crystal & space group & theory & modulus of elasticity in shear [GPa] & tensile modulus [GPa] \\
\hline
ZnGeO3 & Pnma & r2SCAN+rVV10 & 120 & 308 \\
CrTiO8S & P1 & r2SCAN+U & 19 & 47 \\
inverse perovskite PbBa3O & - & r2SCAN meta-GGA & 27 & 66 \\
V3PrBa2O11 & P2_1/c & r2SCAN+U & 26 & 68 \\
Fe3YBa2O8 & P4/mmm & r2SCAN+U & 75 & 192 \\
Pt5ZnGe & P4/mmm & r2SCAN meta-GGA & 74 & 199 \\
CdHfO3 & Pnma & r2SCAN meta-GGA & 85 & 223 \\
Hf2N2S & Immm & r2SCAN+rVV10 & 72 & 186 \\
Bi3Np & Pm-3m & r2SCAN meta-GGA & 11 & 31 \\
CuPS & Pnma & r2SCAN+rVV10 & 44 & 114 \\
AcIr2Sn2 & P4/nmm & r2SCAN meta-GGA & 42 & 113 \\
Cu3PtLa2 & Imm2 & DFT (PBEsol) & 17 & 48 \\
Nb2Te & P4/nmm & r2SCAN meta-GGA & 28 & 71 \\
Pt2Gd7Te2 & Imm2 & r2SCAN meta-GGA & 26 & 70 \\
CuAu-type PtNi & - & r2SCAN+rVV10 & 105 & 276 \\
Zr5HfC5 & C2/m & r2SCAN meta-GGA & 145 & 352 \\